Calculated properties

[GGA-PBEsol] spinel MgY2S4: calculated density = 3.257 g/cm3, avg. NN distance rNN = 2.547 Å, unit cell dimension a = 11.05 Å, average bond length from Mg to its 4 closest atoms = 2.482 Å; vs experimental value: MgY2S4 (α, Yb3S4 type, Pnma): density 3.64 g/cm³ (low-temperature modification, X-ray)
[PBE+D3(BJ)] Mo2W2S7Se (space group Cm), vanadium-for-W substitution (site 2 of 2), 1 out of 4: unit cell dimension a = 24.68 Å, lattice constant b = 3.172 Å, cell parameter along the c axis = 5.492 Å, average of the 6 shortest interatomic distances from the doping site = 2.355 Å, relative change in volume per atom = -1.216 %
[GGA-PBEsol] antiperovskite MgCNi3, B-for-C substitution (B_C), 1 out of 8 (remark: doubtful): N(E) within ~0.4 eV of EF = 0.661 states/eV per atom
[GGA-PBE] Al4PAsSb2 (space group R3m), neutral Al vacancy (V_Al) (next to 1 As and 3 Sb), 32-site supercell: avg. 1NN radial relaxation around the defect (+ outward, − inward) = -0.284 Å, maximum atomic displacement in the host lattice = 0.339 Å
[r²SCAN] gallium aluminum nitride GaAl2N3 (space group P3m1), Sn-for-Ga substitution (Sn_Ga), 1 out of 4 (remark: doubtful): total magnetic moment per cell = 0.417 μB, maximum spin magnetic moment on a single atom = 0.046 μB
[MACE-MPA-0 (machine-learned potential)] Ga6AsP2Sb3 (space group P31m): volume = 25.9 Å³ per atom
[GGA-PBE] TiCrSi2 (space group Imm2), (100) surface, 8.9 Å film (remark: doubtful): N(E) within ~0.2 eV of EF = 0.693 states/eV per atom
[GGA-PBE] indium gallium phosphide In2Ga5P7 (space group R3m), Zn-for-Ga substitution (Zn_Ga) (site 4 of 5), x_Zn = 20%: unit cell dimension a = 3.956 Å, cell parameter along the c axis = 69.04 Å, average of the 4 shortest interatomic distances from the doping site = 2.399 Å, relative change in volume per atom = -0.589 %